Q: What does DFT-PBE give for Nb3TiO8 in C2/m?
A: The smallest first-neighbour distance of titanium is 2.021 angstrom and the longest Ti bond length in the first coordination shell is 2.030 angstrom.

Task: estimate the revPBE result for Be<sub>3</sub>In in P-6m2 (same cell size and shape as Be<sub>3</sub>Al).
Answer: near-Fermi-level density of states (DOS, window half-width ≈ 0.2 eV) 0.251 states/eV per atom and mean magnitude of the group velocity on the Fermi surface 9.767 10⁵ m/s

Task: estimate the DFT (LDA) result for In<sub>4</sub>Sb<sub>3</sub>P in P-43m (-1.5% [110] uniaxial strain) (remark: without LO-TO splitting).
Answer: top zone-centre optical mode 286 1/cm

Q: What does DFT-PBEsol give for copper scandium oxide (CuScO<sub>2</sub>) in P-6m2 (at 5 GPa)?
A: The cell parameter a is 3.575 angstrom, the lattice parameter c is 4.216 angstrom, the theoretical density is 5.000 g/cm³, the mean nearest-neighbor separation is 2.064 angstrom, the smallest first-neighbour distance of scandium is 2.064 angstrom and the longest Sc bond length in the first coordination shell is 2.108 angstrom.

Task: estimate the rev-vdW-DF2 result for 1T-platinum disulphide (-3.6% (0001) biaxial strain, out-of-plane dimension fixed).
Answer: ΔE vs. the undeformed cell 43.57 meV atom⁻¹ and average in-plane stress (tensile positive) -11.30 GPa

Q: What does DFT (LDA) give for GaAlO<sub>3</sub> in Pmn2<sub>1</sub> (biaxially strained by -0.5% in the (001) plane)?
A: The average electron effective mass is 0.39 mₑ.

Task: estimate the DFT (LDA) result for 3C-SiC in F-43m (remark: doubtful: it includes the strain energy of another functional's geometry).
Answer: structural energy difference relative to the P-6m2 form -570.3 meV atom⁻¹

Q: What does DFT-PBEsol give for NbSi<sub>2</sub>C<sub>2</sub>Sn in P3m1?
A: The E<sub>f</sub> is 0.41 eV/atom.

Task: estimate the DFT-PBEsol result for Ag2LaPS4 in C2/m.
Answer: theoretical density 5.558 g/cm³, mean nearest-neighbor separation 2.572 angstrom, cell parameter a 11.61 angstrom, cell parameter along the b axis 3.872 angstrom, lattice parameter c 6.962 angstrom and lattice angle β of the conventional cell 101.3 deg

Task: estimate the DFT-PBEsol result for WMn in R-3m (remark: not the ground state).
Answer: magnetic moment 0.73 μ_B/atom

Task: estimate the HSE06@PBE result for CsGeBr2I in Amm2.
Answer: theoretical smallest direct gap 1.307 eV

Task: estimate the r2SCAN+rVV10 result for a two-dimensional (2D) nanosheet of molybdenum(IV) selenide (MoSe<sub>2</sub>).
Answer: electron affinity (EA) 4.01 eV

Task: estimate the WC result for GdRu2 in Fd-3m.
Answer: magnetic moment 2.24 μ_B/atom
In the lab, GdRu2 (phase not stated) shows a saturation moment per atom of 2.12 μB.

Task: estimate the LAK result for CSi<sub>2</sub> in P3m1.
Answer: average volume per atom 13.1 Å^3/atom

Task: estimate the DFT-PBE result for Cd<sub>3</sub>SnTe<sub>4</sub> in P4/mmm.
Answer: near-Fermi-level density of states (DOS, window half-width ≈ 0.2 eV) 0.286 states/eV per atom, modulus of rigidity (Hill average) 21.18 GPa, Young's modulus (Voigt–Reuss–Hill average) 54.93 GPa, elastic modulus C<sub>11</sub> 69.58 GPa, elastic modulus C<sub>12</sub> 38.41 GPa and elastic modulus C<sub>13</sub> 24.54 GPa

Q: What does DFT-r2SCAN give for Sb<sub>2</sub>S<sub>2</sub>Te in I4/mmm (at 6 GPa)?
A: The average volume per atom is 23.4 Å^3/atom.

Q: What does PBE+U give for Rb<sub>3</sub>NiCrO<sub>4</sub> in Cmcm?
A: The average volume per atom is 19.8 Å^3/atom.

Q: What does MACE-MPA-0 (machine-learned potential) give for Pb<sub>2</sub>BiNbO<sub>6</sub> in Pmm2?
A: The E<sub>f</sub> is -1.77 eV/atom.

Q: What does TPSS give for Zr<sub>3</sub>Si<sub>3</sub>N<sub>8</sub> in R3 (biaxially strained by -4.5% in the (0001) plane)?
A: The average electron effective mass is 1.56 mₑ.

Q: What does SevenNet-l3i5 (machine-learned potential) give for Pb<sub>2</sub>NbRuO<sub>6</sub> in P4/mmm?
A: The elastic modulus C<sub>44</sub> is 48.50 GPa.

Task: estimate the LAK result for manganese diselenide (MnSe<sub>2</sub>) in Pa-3.
Answer: highest spin magnetic moment among all atomic sites 4.495 μ_B
Experiment gives MnSe2 (pyrite, Pa-3) an ordered moment of 5 μB (for Mn).

Task: estimate the DFT-PBE result for a sheet of Sn2TeSSe2 (+0.75% biaxial strain in its plane).
Answer: ΔE vs. the undeformed cell 0.940 meV atom⁻¹ and average in-plane stress σ<sub>2D</sub> (+ tensile, − compressive) 0.541 N/m

Q: What does PET-OMat-S (machine-learned potential) give for CuPd<sub>5</sub>P<sub>2</sub>As<sub>2</sub> in Fmm2?
A: The average volume per atom is 18.2 Å^3/atom.

Task: estimate the DFT-PBEsol result for Li2CdGeO4 in C2/m.
Answer: mean bond length between the Cd site and its 6 nearest neighbours 2.304 angstrom

Q: What does DFT-PBEsol give for strontium titanium trioxide (SrTiO<sub>3</sub>) in P6<sub>3</sub>/mmc (biaxially strained by +1.2% in the (0001) plane)?
A: The harmonic mean of the directional hole effective masses is 1.472 mₑ, the ΔE vs. the undeformed cell is 3.272 meV atom⁻¹ and the average in-plane stress (tensile positive) is 3.587 GPa.

Task: estimate the HSE06@PBE result for GaAl2PAs2 in Imm2.
Answer: theoretical smallest direct gap 2.308 eV

Task: estimate the DFT-PBEsol result for Mo<sub>3</sub>Si<sub>3</sub>C<sub>5</sub> in Cm.
Answer: average volume per atom 10.2 Å^3/atom

Task: estimate the PBE+U result for La2PbHfO6 in R-3.
Answer: harmonic mean of the directional hole effective masses 0.970 mₑ, modulus of rigidity (Hill average) 43.83 GPa, Young's modulus (Voigt–Reuss–Hill average) 113.0 GPa, elastic modulus C<sub>11</sub> 190.1 GPa and elastic modulus C<sub>12</sub> 95.93 GPa

Q: What does MACE-MPA-0 (machine-learned potential) give for BaCuCoAs<sub>2</sub> in I-4m2 (biaxially strained by -3% in the (001) plane)?
A: The ΔE vs. the undeformed cell is 7.466 meV atom⁻¹ and the average in-plane stress (tensile positive) is -1.921 GPa.

Q: What does DFT-PBEsol give for MgCd<sub>4</sub>Zn<sub>3</sub>O<sub>8</sub> in Pm (remark: doubtful: the gap is so narrow that the bands may be inverted)?
A: The average electron effective mass is 0.07 mₑ.

Task: estimate the DFT-PBEsol result for Au<sub>2</sub>Mn<sub>2</sub>AsSb in P4mm.
Answer: average volume per atom 17.7 Å^3/atom

Task: estimate the DFT-PBE result for HfTiBN in R3m (biaxially strained by -1% in the (0001) plane).
Answer: near-Fermi-level density of states (DOS, window half-width ≈ 0.2 eV) 0.222 states/eV per atom, mean magnitude of the group velocity on the Fermi surface 4.275 10⁵ m/s, ΔE vs. the undeformed cell 3.280 meV atom⁻¹ and average in-plane stress (tensile positive) -4.419 GPa